At the r2SCAN+D3(BJ)-ATM level, the (010) surface of monoclinic GaTe5Y6 in #12 (6.4 Å film) shows a DOS within ~0.2 eV of E_F of 0.519 states/eV per atom.
According to r²SCAN, IrRhCo10Ni2 in Pm has a net spin moment of 1.50 Bohr magnetons per atom.
At the GGA-PBEsol level, monoclinic Fe2Mn6Pd in #12 (remark: not the ground state; doubtful) shows a DOS within ~0.4 eV of E_F of 1.277 states/eV per atom, a spin polarization near the Fermi level of 5.41 % and a largest local spin magnetic moment μ_spin of 1.974 Bohr magnetons.
According to GGA-PBEsol, the neutral platinum vacancy (V_Pt) in orthorhombic Ca2PdPtSn4 in #38 (32-atom cell, from the pure elements) has a formation enthalpy of 2.02 eV.